Computed values

An O atom (neighbours Ga at 1.90 Å (which has 3 O), Zn at 1.97 Å (4 O), In at 2.14 Å (5 O); 1.94 Å from the defect) at an O vacancy holding one H (charge -1; as H on metal; the missing O was bonded to 3 Ga; nearest metals Ga at 1.9 Å, Ga at 2.4 Å, Ga at 2.5 Å, Ga at 2.7 Å and Zn at 3.4 Å) in amorphous InGaZnO₄ generated with a cooling rate of 3 K/ps was studied in LAK on r2SCAN geometries (remark: such values missed their lab check; a learned potential made the glass; it may ionize in a larger cell; metals trap two of the electrons, and in HSE06 such forms are almost never as stable as charge +1; the sign means little, as η is near 1), where its NQCC C_Q for ¹⁷O equals 4.09 MHz and its asymmetry η_Q of the quadrupole coupling tensor equals 1.

An O atom (of a hydroxyl; neighbours Zn at 2.02 Å (which has 5 O), Zn at 2.08 Å (4 O), In at 2.41 Å (3 O); H at 0.976 Å; 0.98 Å from the defect) at interstitial H (charge -1; as a hydroxyl; nearest metals Zn at 2.4 Å, Zn at 2.4 Å, In at 2.6 Å, Zn at 2.7 Å and Zn at 2.7 Å) in amorphous In-Ga-Zn-O (In:Ga:Zn = 1:3:6) was studied in HSE06 on r2SCAN geometries (remark: such values missed their lab check; a learned potential made the glass; metals trap two of the electrons, and in HSE06 such forms are almost never as stable as charge +1), where its NQCC C_Q for ¹⁷O equals -5.99 MHz and its asymmetry η_Q of the quadrupole coupling tensor equals 0.27.

An O atom (bonded to 3 In and 1 Zn at 2.04 to 2.23 Å) in amorphous In-Ga-Zn-O (In:Ga:Zn = 2:1:1) (defect-free, quenched sample 6) was studied in HSE06 on r2SCAN geometries (remark: such values missed their lab check; a learned potential made the glass), where its NQCC C_Q for ¹⁷O equals -1.95 MHz.

An O atom (bonded to 3 In; to 4 In without the defect; 3.74 Å from the defect) at interstitial H (charge +1; as a hydroxyl; nearest metals In at 2.6 Å, In at 2.6 Å, Ga at 2.7 Å, In at 3.1 Å and Zn at 3.2 Å) in amorphous In-Ga-Zn oxide (In:Ga:Zn = 10:1:1) was studied in HSE06 on r2SCAN geometries (remark: such values missed their lab check; a learned potential made the glass; the sign means little, as η is near 1), where its NQCC C_Q for ¹⁷O equals 4.80 MHz.

Within r2SCAN, an O atom (bonded to 4 In; 3.11 Å from the defect) at interstitial H (charge -1; as a hydroxyl; nearest metals Ga at 2.4 Å, In at 2.6 Å, In at 2.7 Å, In at 2.8 Å and In at 3.2 Å) in amorphous In-Ga-Zn-O (In:Ga:Zn = 4:1:1) (remark: such values missed their lab check; a learned potential made the glass; metals trap two of the electrons, and in HSE06 such forms are almost never as stable as charge +1; includes a lasting rearrangement of the glass) is found to have a NQCC C_Q for ¹⁷O of 2.59 MHz and an asymmetry η_Q of the quadrupole coupling tensor of 0.77.

An O atom (bonded to 1 In, 2 Ga and 1 Zn at 1.85 to 2.43 Å) in amorphous In-Ga-Zn-O (In:Ga:Zn = 1:3:2) (defect-free, quenched sample 2) was studied in r2SCAN (remark: such values missed their lab check; a learned potential made the glass), where its NQCC C_Q for ¹⁷O equals 3.10 MHz and its asymmetry η_Q of the quadrupole coupling tensor equals 0.78.

Within HSE06 on r2SCAN geometries, an O atom (bonded to 1 In and 2 Ga; 3.10 Å from the defect) at an O vacancy (charge 0; the missing O was bonded to 3 Ga; nearest metals Ga at 1.6 Å, Ga at 1.7 Å, Ga at 2.4 Å, Ga at 2.8 Å and Ga at 3.2 Å) in amorphous In-Ga-Zn-O (In:Ga:Zn = 1:4:1) (remark: such values missed their lab check; a learned potential made the glass) is found to have a NQCC C_Q for ¹⁷O of 5.57 MHz.

Within HSE06 on r2SCAN geometries, an O atom (bonded to 2 In, 1 Ga and 1 Zn; to 1 In, 1 Ga and 1 Zn without the defect; 2.58 Å from the defect) at an O vacancy holding two H (charge +2; as one H on metal and a hydroxyl; the missing O was bonded to 2 In, 1 Ga and 1 Zn; nearest metals Zn at 2.0 Å, Ga at 2.1 Å, In at 2.5 Å, In at 2.9 Å and Ga at 3.2 Å) in amorphous In-Ga-Zn-O (In:Ga:Zn = 1:2:1) (remark: such values missed their lab check; a learned potential made the glass) is found to have a NQCC C_Q for ¹⁷O of 1.73 MHz.

An O atom (bonded to 3 In and 1 Zn; to 2 In and 1 Zn without the defect; 2.93 Å from the defect) at interstitial H (charge -1; as H on metal; nearest metals Ga at 1.6 Å, Zn at 2.1 Å, In at 3.1 Å, Zn at 3.2 Å and In at 3.3 Å) in amorphous In-Ga-Zn-O (In:Ga:Zn = 3:1:2) was studied in LAK on r2SCAN geometries (remark: such values missed their lab check; a learned potential made the glass; usually not the lowest form at this charge; includes a lasting rearrangement of the glass), where its NQCC C_Q for ¹⁷O equals -2.59 MHz.

An O atom (bonded to 3 Ga at 1.86 to 1.90 Å) in Ga₂O₃ in the amorphous phase (defect-free, quenched sample 1) was studied in r2SCAN with semicore states (remark: such values missed their lab check; a learned potential made the glass), where its NQCC C_Q for ¹⁷O equals 6.43 MHz.

An O atom (bonded to 1 Ga and 3 Zn; 3.02 Å from the defect) at interstitial H (charge -1; as a hydroxyl; nearest metals Zn at 2.4 Å, Ga at 2.5 Å, Zn at 2.6 Å, In at 2.8 Å and In at 3.0 Å) in amorphous In-Ga-Zn-O (In:Ga:Zn = 5:1:6) was studied in r2SCAN (remark: such values missed their lab check; a learned potential made the glass; it may ionize in a larger cell; metals trap two of the electrons, and in HSE06 such forms are almost never as stable as charge +1), where its NQCC C_Q for ¹⁷O equals -3.36 MHz and its asymmetry η_Q of the quadrupole coupling tensor equals 0.69.

Within r2SCAN, an O atom (bonded to 2 Ga and 1 Zn; to 2 Ga and 2 Zn without the defect; 2.44 Å from the defect) at an O vacancy holding one H (charge -1; as H on metal; the missing O was bonded to 1 In, 1 Ga and 2 Zn; nearest metals Zn at 1.6 Å, In at 2.0 Å, In at 2.2 Å, Zn at 2.3 Å and Ga at 3.0 Å) in amorphous In-Ga-Zn oxide (In:Ga:Zn = 4:2:3) (remark: such values missed their lab check; a learned potential made the glass; it may ionize in a larger cell; metals trap two of the electrons, and in HSE06 such forms are almost never as stable as charge +1) is found to have a NQCC C_Q for ¹⁷O of 4.77 MHz and an asymmetry η_Q of the quadrupole coupling tensor of 0.43.